DFT results

Crystal  Case  Theory  Remark  Surface energy (mean of both faces, relative to the crystal and free H2O at 0 K) [J/m²]  Reaction energy per H₂O taken up by the bare film (negative if exothermic) [eV]
unsupported (110) nanosheet comprising 4 cationic layers of orthorhombic Pbcn-Hf₀.₅Zr₀.₅O₂  cations ordered in alternating Hf and Zr planes, 2 H₂O added to each face of the 39 Å² surface cell, Miller indices for a 5.0 × 5.7 × 5.2 Å cell  PBEsol on r²SCAN+rVV10 geometries  the same calculation in r2SCAN+rVV10 missed its lab check  -0.06  -1.795